Simulation summary

Formula	Symmetry	System	Theory	Remark	Result
HfZr₄C₂N₃	Cm	P_{C} center (next to 2 Hf and 4 Zr), 1 out of 6	PW91	-	density of states within about 0.4 eV of the Fermi level 0.269 states/eV per atom
HfZrN₂	Pmma	-	DFT-r2SCAN	-	density of states within about 0.4 eV of the Fermi level 0.234 states/eV per atom
SnGeSi	P3m1	Bi_{Ge} center (next to 1 Ge and 3 Sn), 1 out of 8	PBEsol+D3(BJ)	doubtful	density of states within about 0.4 eV of the Fermi level 0.164 states/eV per atom
Pb3C2Ge	P3m1	B substituting for C (site 2 of 2), 25% B	DFT-PBE	-	density of states within about 0.4 eV of the Fermi level 0.259 states/eV per atom
Li₅CdAg₆Sn₄	Fmm2	-	DFT-PBE	-	density of states within about 0.4 eV of the Fermi level 0.278 states/eV per atom; energy of mixing from Li3Ag3Sn2 and Cd3Ag3Sn2 in the Pmm2 structure -16.50 meV/atom
HfZr	P6̄m2	Nb_{Zr} center, -3% (0001) epitaxial strain, dopant fraction 1/18	DFT (LDA)	-	density of states within about 0.4 eV of the Fermi level 1.150 states/eV per atom
Ru₂Rh₃NiAl₆	Pmmm	-	DFT-r2SCAN	-	density of states within about 0.4 eV of the Fermi level 0.274 states/eV per atom
GST124	R3̄m	-	DFT-PBE	-	density of states within about 0.4 eV of the Fermi level 0.467 states/eV per atom
VNbC₂	R3̄m	neutral Va_{C} center, 28 atoms per supercell	DFT-PBE	-	density of states within about 0.4 eV of the Fermi level 0.478 states/eV per atom
WMoN₂	P6₃/mmc	neutral V_{Mo} center, 32 atoms per supercell	DFT-PBEsol	doubtful: the average over energy may be far from the value at the Fermi level itself, and can even change the other way	density of states within about 0.4 eV of the Fermi level 0.364 states/eV per atom
Ga3N2P	P3m1	Si substituting for Ga (site 3 of 6), 1 in 18	DFT-PBEsol	-	density of states within about 0.4 eV of the Fermi level 0.112 states/eV per atom
Ge₃Si₂C	P3m1	-	DFT (LDA)	-	density of states within about 0.4 eV of the Fermi level 0.112 states/eV per atom